Calculated properties

Pt₆Mg₂C in Fm-3m, #225 was studied in SCAN, where its density of states within about 0.2 eV of the Fermi level equals 0.135 states/eV per atom.
CuRu₄Ti₃ in Pmmm, #47 was studied in DFT (PBEsol), where its density of states within about 0.2 eV of the Fermi level equals 0.671 states/eV per atom, its shear modulus (Hill average) equals 94.08 GPa, its Young's modulus (Hill average) equals 248.9 GPa, its Poisson's ratio (Hill average) equals 0.323, its longitudinal speed of sound in a polycrystal equals 6.226 km/s and its transverse speed of sound in a polycrystal equals 3.184 km/s.
Within DFT (PBEsol), PtZrHfN in P-6m2, #187 is found to have a density of states within about 0.2 eV of the Fermi level of 0.767 states/eV per atom, a shear modulus (Hill average) of 60.01 GPa, a Young's modulus (Hill average) of 163.9 GPa, an elastic constant C11 of 245.1 GPa, an elastic constant C12 of 161.6 GPa and an elastic constant C13 of 178.7 GPa.
CuCa₂Sr in P4mm, #99 (in the unit cell of SrCa₂Au) was studied in r2SCAN+SOC, where its density of states within about 0.2 eV of the Fermi level equals 0.913 states/eV per atom and its mean Fermi velocity equals 3.559 10⁵ m/s.
Within WC, Zn₂Si in P-3m1, #164 (in the unit cell of Zn₂Ga) is found to have a density of states within about 0.2 eV of the Fermi level of 0.327 states/eV per atom and a mean Fermi velocity of 11.71 10⁵ m/s.
KS₈ in I4/mmm, #139 was studied in HISS, where its density of states within about 0.2 eV of the Fermi level equals 0.492 states/eV per atom.
YCoAl2 in Cmcm was studied in SG4, where its density of states within about 0.2 eV of the Fermi level equals 0.741 states/eV per atom.
Cu₄AuZr in F-43m, #216 was studied in DFT-LDA, where its density of states within about 0.2 eV of the Fermi level equals 0.556 states/eV per atom.
Pt (+3% axial strain in the [001] direction) was studied in DFT-LDA, where its density of states within about 0.2 eV of the Fermi level equals 1.740 states/eV per atom, its mean Fermi velocity equals 4.382 10⁵ m/s, its energy relative to the unstrained cell equals 7.026 meV/atom and its uniaxial stress, positive in tension equals 5.198 GPa.
PdFe₂ in Cmmm, #65 was studied in vdW-DF2, where its density of states within about 0.2 eV of the Fermi level equals 1.108 states/eV per atom, its spin polarisation near the Fermi level equals -75.43 % and its largest spin moment on one atom equals 2.810 μB.
Within HSE06 hybrid DFT, SrCaAu2Ga2 in P-3m1 is found to have a density of states within about 0.2 eV of the Fermi level of 0.462 states/eV per atom.
SnCo₂Mn in Fm-3m, #225 (-1.5% (001) biaxial strain) was studied in PBEsol+SOC, where its density of states within about 0.2 eV of the Fermi level equals 0.329 states/eV per atom, its largest spin moment on one atom equals 3.148 μB and its largest orbital moment on one atom, in size equals 0.033 μB. Experimentally, unstrained SnCo2Mn (L2_1, Fm-3m) has an ordered moment of 3.6 μB (for Mn).
Ga₂ZnPdSr in I-4m2, #119 was studied in HSE06 hybrid DFT, where its density of states within about 0.2 eV of the Fermi level equals 0.350 states/eV per atom.
MgGdPtGe2 in I-4m2 was studied in HSE06 hybrid DFT, where its density of states within about 0.2 eV of the Fermi level equals 0.175 states/eV per atom, its spin polarisation near the Fermi level equals -11.12 % and its largest spin moment on one atom equals 7.128 μB.
Within DFT (PBEsol), CuMgO₂ in Cmme, #67 (+3% strain along [010], no Poisson relaxation) is found to have a density of states within about 0.2 eV of the Fermi level of 0.259 states/eV per atom, an energy relative to the unstrained cell of 7.553 meV/atom and a uniaxial stress, positive in tension of 8.047 GPa.
Al₂Mn in P4/mmm, #123 (in the unit cell of MnGa₂) was studied in v2-sregTM, where its density of states within about 0.2 eV of the Fermi level equals 0.458 states/eV per atom, its mean Fermi velocity equals 4.612 10⁵ m/s, its spin polarisation near the Fermi level equals -18.35 % and its largest spin moment on one atom equals 1.762 μB.